Computed values

compound	symmetry	method	cell volume per atom [Å^3/atom]
NaZnCrO4(OH)	P212121	r²SCAN+rVV10	11.1
intermetallic ScRh2Pb	I4/mmm, #139	r²SCAN	17.1
(HF)3(NF3)	P21, #4	r²SCAN+D4	11.1
ruthenium iridium carbide Ru2Ir7C	P-3m1, #164	r²SCAN	13.3